Calculated properties

MgCu5 (R32), neutral H interstitial, 24-atom cell by r2SCAN meta-GGA → density of states within about 0.4 eV of the Fermi level 0.269 states/eV per atom
Au4AgCu2 (Pbam, #55), Pd_Au (12-fold site), substituted fraction x = 1/16 by r2SCAN meta-GGA → density of states within about 0.4 eV of the Fermi level 0.298 states/eV per atom
Ti4NbNi3Ge4 (Pm, #6), Pd_Ni (3-fold site), substituted fraction x = 1/6 by DFT (PBEsol) → density of states within about 0.4 eV of the Fermi level 0.697 states/eV per atom
Y2SiS (I41/amd) by HSEsol → density of states within about 0.4 eV of the Fermi level 0.149 states/eV per atom
Y8Sn5Bi (I-4, #82), Bi_Y⁰ (site 1 of 2), 28 atoms per supercell by r2SCAN meta-GGA → density of states within about 0.4 eV of the Fermi level 0.449 states/eV per atom
TaNbMoMn (P4mm), Cr substituting for Mn, 1 in 8 by HSE06 hybrid DFT → density of states within about 0.4 eV of the Fermi level 0.573 states/eV per atom
Pb2TaRuO6 (R-3), Ga substituting for Pb, 1 in 6 by r2SCAN meta-GGA → density of states within about 0.4 eV of the Fermi level 0.269 states/eV per atom, spin polarisation near the Fermi level -93.92 %, net spin moment of the cell 4 μB, largest spin moment on one atom 0.896 μB
Zr2ZnIn (P4/mmm), neutral In-on-Zn antisite, 32-atom cell by HSE06 hybrid DFT → density of states within about 0.4 eV of the Fermi level 0.663 states/eV per atom
VCu (Pmma, #51) by r2SCAN meta-GGA → density of states within about 0.4 eV of the Fermi level 0.818 states/eV per atom
Pt2SnSb3 (Pm, #6), V_Pt⁰ (next to 5 Sb and 1 Sn), 24 atoms per supercell by DFT (PBEsol) → density of states within about 0.4 eV of the Fermi level 0.378 states/eV per atom
Sr4TaTi3O12 (Im-3m, #229), O_i⁰, 40 atoms per supercell by HSE06 hybrid DFT → density of states within about 0.4 eV of the Fermi level 0.000 states/eV per atom
LaYPt2 (Amm2), Zr substituting for La, 1 in 6 by DFT (PBEsol) → density of states within about 0.4 eV of the Fermi level 0.666 states/eV per atom